Calculated properties

## 4H-carborundum, antisite silicon on the carbon sublattice neighboring magnesium at the silicon position, 4H, q = 0, Si site with 4 C at 1.88–1.89 Å and C site with 4 Si at 1.89 Å
DFT-r2SCAN results
remark: such values missed their lab check; the frozen core may make Si's shifts 10 to 20% too large
Si 2p initial-state CLS (binding-energy scale, perfect-crystal reference) of one atom at a distance of 1.2 Å from the defect centre: -1.00 eV
Si 2p core-electron binding energy shift ΔCEBE referenced to defect-free bulk (initial-state model, mean of 3 atoms at a distance of 2.9 Å from the defect centre): -0.38 eV
Si 2p core-electron binding energy shift ΔCEBE referenced to defect-free bulk (initial-state model, mean of 3 atoms at a distance of 3.5 Å from the defect centre): 0.11 eV